First-principles data

| Compound | Space group | System | Theory | Remark | Result |
|---|---|---|---|---|---|
| Sc2PBr | P4/mmm | - | PET-MAD-S 1.6 (machine-learned potential) | - | formation energy per atom -1.1 eV atom⁻¹ |
| InGaSSe | - | two-dimensional crystal, uniaxial strain of +4.8% in the sheet plane, transverse to the shortest primitive vector | vdW-DF-cx | doubtful | EA 5.1 eV |
| ordered Ge1.5Si1.5N4 | C2 | biaxially strained by +1.2% in the (010) plane | PBE+D3(BJ) | - | m_e* 0.36 mₑ |
| TiSn3S4Te4 | R3m | -0.8% biaxial strain in the (0001) plane | PET-OMat-S (machine-learned potential) | - | V/N 29 A^3/atom |